Computed values

## ScCd3(0001) slab [P63/mmc], film thickness 4.8 Å
PET-OMat-S (machine-learned potential) results
E_surf: 0.71 J/m2

## KLaC2O6(010) slab [Cm], film thickness 10.4 Å
PBE+D4 results
remark: doubtful: it includes the strain energy of another functional's geometry
E_surf: 0.45 J/m2